DFT results

[RPBE//rev-vdW-DF2] Ni(CH2CHCH2)2* → Ni(CH2CHCH2)(CH2CHCH)* + H* on Al/Ni-terminated NiAl(110) (remark: this method puts whole depositions too far uphill): reaction energy for separately adsorbed reactants and products = -0.46 eV
[rev-vdW-DF2//r2SCAN+rVV10] clean Mo(110), reaction [C4H7O]* + Mo(PhEt)2 → [C4H7O]Mo(PhEt)* + PhEt (Mo(PhEt)2 = bis(ethylbenzene)molybdenum) at a full inhibitor layer of butanal (bound by butanal → C4H7O* + ½ H2; 5.9 per nm²), less one molecule per cell,, A = 1.54 nm² per cell (remark: not checked against measurements): E(separated products) − E(separated reactants) = 2.48 eV
[optB88-vdW//r2SCAN+rVV10] amorphous SiO2 with 4.1 OH per nm², reaction O-H* + Hf(MeCp)2Me(OMe) → O-Hf(MeCp)2Me* + MeOH (Hf(MeCp)2Me(OMe) = methoxo(methyl)bis(methylcyclopentadienyl)hafnium) at a full inhibitor layer of acetic acid (bound by AcOH + OH* → C2H3O2* + H2O; 3.4 per nm²), 1.45 nm² cell (remark: not checked against measurements; a spectator ligand has slipped on or left its metal; one patch of a glass that a learned potential made; the slab has a lower form): ΔE, separated reactants → adsorbed products = 0.90 eV, E(separated products) − E(separated reactants) = 1.09 eV
[RPBE//rev-vdW-DF2] H-transfer step from adsorbed CH3C(C)CHC(C)CH2 to the Ru(0001) surface, CH3C(C)CHC(C)CH2* → CH3C(C)CHC(C)CH* + H* (remark: not checked against measurements): reaction energy for separately adsorbed reactants and products = 0.30 eV
[ωB97M-V//r2SCAN+rVV10] H-capped silicon (100)-(2×1) surface, one H on each atom of the dimers, reaction Si-H* + BuPO3H2 → Si-O2P(OH)Bu* + H2 (BuPO3H2 = butylphosphonic acid), A = 1.18 nm² per cell (remark: not checked against measurements): ΔE, separated reactants → adsorbed products = -1.10 eV, E(separated products) − E(separated reactants) = -1.03 eV, energy of desorption of the volatile product = 0.07 eV
[rev-vdW-DF2] elementary step HCO* → CH* + O* on O-covered Ir(111) with 7.8 preadsorbed O atoms per nm², in-plane cell area 1.03 nm² (remark: not checked against measurements): reaction energy for separately adsorbed reactants and products = 0.85 eV
[RPBE//rev-vdW-DF2] the reaction AlH3(N(CH3)3)* → AlH3* + N(CH3)3* on Al/Ir-terminated IrAl(110) (remark: this method puts whole depositions too far uphill; a bond is so stretched that an adsorbate may be little more than its pieces): reaction energy for separately adsorbed reactants and products = 0.37 eV
[optB88-vdW//rev-vdW-DF2] SiCl3N(CH3)2* → N(CH3)2* + SiCl3* on the Si-terminated (10-11) surface of hexagonal MoSi2 (remark: not checked against measurements): reaction energy for separately adsorbed reactants and products = -0.40 eV
[optB88-vdW//r2SCAN+rVV10] bare W(110), reaction toluidine → C7H8N* + H* (by C-H scission; toluidine = p-toluidine), 1.13 nm² cell (remark: not checked against measurements): ΔE, separated reactants → adsorbed products = -3.51 eV
[RPBE//rev-vdW-DF2] reaction CN* → C* + N* on Si-terminated C49-TiSi2(021) (axes a < c < b) (remark: not checked against measurements): reaction energy for separately adsorbed reactants and products = -1.13 eV
[optB88-vdW//rev-vdW-DF2] breakup of surface-bound CCCC into adsorbed CCC and a C adatom on the aluminum-terminated (110) face of gamma-phase TiAl (remark: not checked against measurements): reaction energy for separately adsorbed reactants and products = -0.64 eV
[RPBE//r2SCAN+rVV10] amorphous Si3N4 with 4.3 F and 4.3 NH per nm², etch step (*N)3SiF + HCl(g) → (*N)2SiClF + *NH (HCl breaking the Si-N back bond), at the Si that starts bonded to F at 1.58, N at 1.73, N at 1.77 and N at 1.80 Å, whose 1.77 Å bond breaks, 1.16 nm² cell (remark: not checked against measurements; its edge-sharing tetrahedra may be unusually reactive; one patch of a glass that a learned potential made; one site of one small amorphous model; the surface is metastable, as it has a lower form): relative energy of the product (separated reactants = 0) = 0.80 eV
[r2SCAN+rVV10//rev-vdW-DF2] Al(CH3)3Cl* → Al(CH3)2Cl* + CH3* on Rh(211) (remark: this method puts whole depositions too far uphill; a pose with a barely broken bond is lower; the slab's lower magnetic state isn't used): reaction energy for separately adsorbed reactants and products = -1.73 eV
[r2SCAN+rVV10] clean Cu(111), reaction [C5H7O2]* + Ta(NMe2)5 → NMe2* + [C5H7O2]Ta(NMe2)4* (Ta(NMe2)5 = pentakis(dimethylamido)tantalum) at a full inhibitor layer of acetylacetone (enol) (bound by Hacac → C5H7O2* + ½ H2; 2.7 per nm²), A = 1.48 nm² per cell (remark: not checked against measurements; a product has no bond to the surface, and might desorb): ΔE, separated reactants → adsorbed products = -1.26 eV
[r2SCAN+rVV10//rev-vdW-DF2] the reaction Ru(dmbd)* → Ru* + dmbd* on Al-terminated RuAl(100), dmbd: 2,3-dimethylbutadiene (remark: this method puts whole depositions too far uphill): reaction energy for separately adsorbed reactants and products = 1.06 eV
[rev-vdW-DF2] surface reaction CH3C(CH)NCHC_ads → CH3C(CH)N_ads + CHC_ads on CoSi2(111), Si termination (remark: not checked against measurements): reaction energy for separately adsorbed reactants and products = 0.23 eV
[optB88-vdW//rev-vdW-DF2] NH2* dissociation to NH* + H* on Si-terminated PtSi(011) (cell axes ordered b < a < c) (remark: not checked against measurements; the surface itself rearranges): reaction energy for separately adsorbed reactants and products = 0.67 eV
[optB88-vdW//rev-vdW-DF2] MoBr4* + SiI3* → MoBr3* + SiBrI3* on Mo3Si(110) (Si termination) (remark: this method puts whole depositions too far uphill): reaction energy for separately adsorbed reactants and products = -0.14 eV
[optB88-vdW//rev-vdW-DF2] decomposition of adsorbed SiH3OC(CH3)(CHC(CH3)(O)) to adsorbed acetylacetonate and adsorbed SiH3 on the ruthenium/silicon-terminated (110) face of RuSi in the CsCl structure, acac: acetylacetonate (remark: not checked against measurements; a lower, chelated state may have been missed): reaction energy for separately adsorbed reactants and products = 0.21 eV
[PBE0-D3(BJ) on r2SCAN+rVV10 geometries] SiBCN glass (H atomic fraction 8%, model stoichiometry Si28B24N54C8H10), reaction B-N + HF → B-F + H-N of one molecule with one B-N bond, arithmetic mean across 3 typical bonds (remark: the same calculation in r2SCAN+rVV10 missed its lab check on reaction energies; the glass is a bond-switching model; this glass's gap and easiest reactions may be those of defects; many such bonds gave no path; at some sites the attacked bond doesn't fully break): net reaction energy E_rxn (reference: molecule in vacuum and empty glass matrix, negative values favorable) = -0.68 eV
[rev-vdW-DF2//r2SCAN+rVV10] adsorbate-free Si0.5Ge0.5(100) with p(2×2) dimer buckling, reaction SiH4 → SiH3* + H*, A = 1.22 nm² per cell (remark: not checked against measurements; one random arrangement of the alloy): ΔE, separated reactants → adsorbed products = -1.55 eV
[r2SCAN+rVV10] bare amorphous HfO2, reaction MoOCl4 → MoOCl3* + Cl*, 1.19 nm² cell (remark: not checked against measurements; one patch of a glass that a learned potential made; other bonds change too): ΔE, separated reactants → adsorbed products = -3.52 eV